{"formula": "wolframite indium tantalate", "sg": "#13", "xc": "r2SCAN+rVV10", "density [g/cm³]": 8.29, "energy above competing phases [meV/atom]": -62, "cohesive energy [eV/atom]": 6.38}
{"formula": "Ge7Si25", "sg": "#1", "xc": "DFT-r2SCAN", "density [g/cm³]": 3.04, "energy above competing phases [meV/atom]": 6, "cohesive energy [eV/atom]": 4.49}
{"formula": "Ag3Sn", "sg": "#139", "xc": "DFT-r2SCAN", "density [g/cm³]": 9.71, "energy above competing phases [meV/atom]": 43, "cohesive energy [eV/atom]": 2.91, "states at Fermi level [per eV per atom]": 0.30, "measured": "Ag3Sn (Pmmn): density 9.83 g/cm³ (aged filings)"}
{"formula": "Ag2HgSiSe2S2", "sg": "#5", "xc": "DFT-r2SCAN", "density [g/cm³]": 5.80, "energy above competing phases [meV/atom]": 37, "cohesive energy [eV/atom]": 3.09}
{"formula": "Tl3MnO6", "sg": "#148", "xc": "DFT-r2SCAN", "density [g/cm³]": 9.32, "energy above competing phases [meV/atom]": 67, "cohesive energy [eV/atom]": 3.74, "states at Fermi level [per eV per atom]": 0.18}
{"formula": "Sc3ZrO", "sg": "#160", "xc": "DFT-r2SCAN", "density [g/cm³]": 4.26, "energy above competing phases [meV/atom]": 48, "cohesive energy [eV/atom]": 5.36, "states at Fermi level [per eV per atom]": 0.71}
{"formula": "CsIr2P2", "sg": "I4/mmm", "xc": "DFT-r2SCAN", "density [g/cm³]": 8.56, "cohesive energy [eV/atom]": 5.10, "states at Fermi level [per eV per atom]": 0.218}
{"formula": "InSbSe", "sg": "#12", "xc": "r2SCAN+rVV10", "density [g/cm³]": 5.75, "energy above competing phases [meV/atom]": 124, "cohesive energy [eV/atom]": 3.03}